DFT results

Crystal, Space group, Method, Remark, Result
InZnTi4O2, P-6m2, DFT (PBEsol), -, electronic density of states near the Fermi level (within about 0.2 eV) 0.653 states/eV per atom; G_Hill 75.82 GPa; modulus of elasticity (Hill average) 194.7 GPa; elastic tensor component C11 233.3 GPa; elastic tensor component C12 99.22 GPa; elastic tensor component C13 110.0 GPa
AcLi2NaP2, P-3m1, DFT-LDA, -, average volume per atom 19.2 Å³/atom
BaLa3Al8, P3m1, HSE06 hybrid DFT, -, electronic density of states near the Fermi level (within about 0.4 eV) 0.509 states/eV per atom
Au2MgSrSi2, P-3m1, DFT (PBEsol), without LO-TO splitting, top zone-centre optical mode 284 cm-1
B5P2As2Sb, R3m, DFT-LDA, -, average volume per atom 13.3 Å³/atom
Zn2LaBaSi2, C2/m, HSE06 hybrid DFT, -, average volume per atom 24.8 Å³/atom
AuCs4RbP2, R-3m, DFT-LDA, without LO-TO splitting, top zone-centre optical mode 306 cm-1
Cu2BaGeS3Se, P1, DFT (PBEsol), -, θ_D^el 243.1 K
MgSbAs, Pna21, DFT-LDA, doubtful, "relative permittivity ε_r (electronic contribution, averaged over directions) 11.14; polarization-averaged long-wavelength refractive index 3.337"
AlCuNb, P4/nmm, DFT (PBEsol), -, electronic density of states near the Fermi level (within about 0.2 eV) 0.555 states/eV per atom; G_Hill 49.20 GPa; modulus of elasticity (Hill average) 132.0 GPa; elastic tensor component C11 174.1 GPa; elastic tensor component C12 123.9 GPa; elastic tensor component C13 104.8 GPa
SnZrTe4, I-4, DFT (PBEsol), -, G_Hill 4.27 GPa; modulus of elasticity (Hill average) 11.66 GPa; elastic tensor component C11 17.76 GPa; elastic tensor component C12 11.15 GPa; elastic tensor component C13 13.21 GPa; elastic tensor component C33 22.05 GPa
TaLaSr2Se6, R-3, HSE06 hybrid DFT, -, calculated direct band gap 1.468 eV